Calculations on InSn<sub>2</sub>Te<sub>3</sub> (space group C2/m) with HSE06 hybrid DFT yield a calculated bandgap of 0.00 eV.
With DFT (PBEsol), we obtain for Ca<sub>6</sub>HfSe<sub>7</sub>S (space group I4mm) an orientationally averaged effective hole mass (harmonic average) of 0.470 mₑ, a shear modulus (VRH average) of 30.84 GPa, a modulus of elasticity (Hill average) of 75.79 GPa, a highest Gamma-point phonon wavenumber of the calculated cell of 268.2 cm-1, a Ca<sub>6</sub>HfS<sub>8</sub>–Ca<sub>6</sub>HfSe<sub>8</sub> mixing energy (Fm-3m endmembers as reference) of 3.048 meV/atom and a ν<sub>VRH</sub> of 0.229.
Calculations on Be2Cl3I (space group Cm) with rVV10 (remark: without LO-TO splitting) yield a highest-frequency Γ mode without LO–TO splitting of 632 cm-1.
Calculations on AgGaSSe (space group C2/m) (on the lattice of InGaSSe) with r2SCAN+rVV10 yield a lowest zone-center optical phonon frequency (negative if imaginary) of -27.25 cm-1.